First-principles data

formula & space group & theory & unscreened free-carrier plasma energy ħω_p [eV] & minimum unscreened plasma energy over polarizations [eV] & lowest plasmon frequency [eV] & plasmonic FOM (−Re ε/Im ε) at 633 nm & solar absorptance at zero transmittance [%] & visible transmittance T_vis at a film thickness of 10 nm [%] \\
\hline
Au3Sn2 & Fdd2 & r2SCAN & 5.33 & 4.82 & 11.47 & 0.88 & 22 & 17 \\
LaPd3Ge2 & P63/mmc & r2SCAN & 5.14 & 3.42 & 6.34 & 0.24 & 39 & 36 \\